GaP(110) grown on PbS(100) was studied in r2SCAN+rVV10 with HSE06 band edges, where its VBO (GaP relative to PbS) equals -0.39 eV.
Within r2SCAN+rVV10, the polar orthorhombic hafnia-structured HfO2(210)/Ag(111) interface is found to have an interfacial separation of 2.07 Å.
Os on GaP(110) was studied in r²SCAN, where its interfacial energy equals 1.56 J/m².
Within r2SCAN with HSE06 band edges, the AlN(0001)/VSi2 interface (remark: this method failed its lab check) is found to have an electron injection barrier of 2.72 eV and a hole injection barrier of 2.89 eV.
Within r²SCAN, the SiGe(110)/CoAl interface is found to have an interfacial energy of 1.24 J/m².
Within r2SCAN+rVV10 with HSE06 band edges, CdSnP2(110) grown on cubic CdS(110) (remark: not checked against measurements) is found to have a VBO (CdSnP2 relative to CdS) of 1.03 eV and a CBO (CdSnP2 relative to CdS) of 0.11 eV.
a film of TaB2(10-12) on CaO(100) was studied in r2SCAN+rVV10, where its shortest interfacial contact distance equals 2.11 Å and its interface dipole Δ equals 3.11 eV.
Within r2SCAN+rVV10, Zn(0001) on SrMoO4(001) (scheelite structure) (remark: this method failed a lab check: a work of adhesion's change between two substrates) is found to have a work of separation (WoS) of 0.40 J/m², an effective work of adhesion min(W_sep, 2γ_metal) of 0.40 J/m² and an equilibrium contact angle of 108 °.
Within HSE, BeTe(110) grown on CuGaSe2(110) is found to have a VBO (BeTe relative to CuGaSe2) of 0.30 eV.
Within r²SCAN, Se substituting for As at the Ag(110)/GaAs(110) interface (at a coverage of 0.73 × 10¹⁴ atoms cm⁻²) (remark: the reference site may not be converged; an idealized interface; this method failed its lab check on Si and Ge) is found to have an E_seg (relative to bulk GaAs) of -0.78 eV.
ZnGeAs2(110) grown on AlP(110) was studied in r2SCAN+rVV10 with dielectric-dependent hybrid r2SCAN band edges (remark: not checked against measurements), where its VBO (ZnGeAs2 relative to AlP) equals 1.31 eV and its CBO (ZnGeAs2 relative to AlP) equals -0.26 eV.
Within r2SCAN+rVV10 with HSE06 band edges, P63/mmc Co(0001) on R-3 ZnGeO3(0001) (remark: this method failed a lab check: a barrier's change between two metals on one substrate) is found to have an electron injection barrier of 1.46 eV and a hole injection barrier of 3.00 eV.